- FeRu2Nb(110) surface (space group P4/mmm), 6.6 Å film: HSE06 (remark: doubtful: it includes the strain energy of another functional's geometry) surface energy γ 2.7 J/m2
- NiIr2(110) surface (space group Immm), 13.0 Å film: HISS (remark: doubtful: it includes the strain energy of another functional's geometry) surface energy γ 2.5 J/m2
- Ti2Te3(010) surface (space group C2/m), 3.7 Å film: PBEsol surface energy γ 0.6 J/m2
- Sc2GeTe4 (space group P-1), (001) surface, 12.8 Å film: r2SCAN surface energy γ 0.8 J/m2
- TlIO4 (thallium periodate) (space group I41/a), (100)-oriented surface, 8.8 Å film: PBEsol surface energy γ 0.2 J/m2
- GaIn2Mg6(10-10) surface (space group P-62m), 13.9 Å film: LDA (remark: doubtful: it includes the strain energy of another functional's geometry) surface energy γ 0.7 J/m2
- Zr5Fe4Co (space group P4/mmm), (110) surface, 6.6 Å film: EAM (force field) surface energy γ 2.3 J/m2
- CaAl2Si2-type Mg2BaAs2(11-20) surface, 13.4 Å film: r2SCAN surface energy γ 0.7 J/m2
- In2Te (space group P-3m1), (0001) surface, 11.0 Å film: LDA surface energy γ 0.5 J/m2
- Sn2ZnLu(100) surface (space group P4/nmm), 4.3 Å film: r2SCAN+SOC surface energy γ 0.7 J/m2
- AuCuO2(10-10) surface (space group P63/mmc), 5.2 Å film: optPBE-vdW (remark: doubtful: it includes the strain energy of another functional's geometry) surface energy γ 0.3 J/m2
- ordered Mg0.5Hg0.5S(010) surface (space group Cm), 6.2 Å film: HSE06 surface energy γ 0.4 J/m2
- MgCaP(100) surface (space group I4/mmm), 6.1 Å film: r2SCAN+D4 surface energy γ 1.1 J/m2
- SrSc2In3 (space group P4/mmm), (101) surface, 6.9 Å film: r2SCAN surface energy γ 1.0 J/m2
- Ti2GaC MAX phase (space group P63/mmc), (11-20) surface, 7.6 Å film: r2SCAN surface energy γ 2.5 J/m2
- Zn4Ag(001) surface (space group Immm), 20.4 Å film: OFR2 (remark: doubtful: it includes the strain energy of another functional's geometry) surface energy γ 1.3 J/m2